Simulation summary

Q: What does a learned potential give for BaAuSi [P-6m2] (pair: Au Si)?
A: The minimum ΔE_swap for one atom pair (MLIP energies and geometries, no DFT relaxation) is -0.19 eV and the MLIP energy of the most stable alternative ordering relative to the crystal (smallest cells, or any cell if clearly below the crystal, relaxed with the MLIP but not DFT) is -18 meV/atom.

Task: estimate the a learned potential result for LuScOsPt [F-43m] (pair: Os Pt).
Answer: minimum ΔE_swap for one atom pair (MLIP energies and geometries, no DFT relaxation) -0.17 eV and MLIP energy of the most stable alternative ordering relative to the crystal (smallest cells, or any cell if clearly below the crystal, relaxed with the MLIP but not DFT) -45 meV/atom

Q: What does a learned potential give for LaNi4Ga [P-6m2] (pair: Ga Ni)?
A: The minimum ΔE_swap for one atom pair (MLIP energies and geometries, no DFT relaxation) is 0.07 eV and the MLIP energy of the most stable alternative ordering relative to the crystal (smallest cells, or any cell if clearly below the crystal, relaxed with the MLIP but not DFT) is -31 meV/atom.

Task: estimate the a learned potential result for CaCo2Si2 [I4/mmm] (pair: Co Si).
Answer: minimum ΔE_swap for one atom pair (MLIP energies and geometries, no DFT relaxation) 2.86 eV and MLIP energy of the most stable alternative ordering relative to the crystal (smallest cells, or any cell if clearly below the crystal, relaxed with the MLIP but not DFT) 246 meV/atom

Task: estimate the a learned potential result for TcIr3PtBe3 [P4mm] (pair: Ir Pt).
Answer: minimum ΔE_swap for one atom pair (MLIP energies and geometries, no DFT relaxation) -0.12 eV and MLIP energy of the most stable alternative ordering relative to the crystal (smallest cells, or any cell if clearly below the crystal, relaxed with the MLIP but not DFT) -5 meV/atom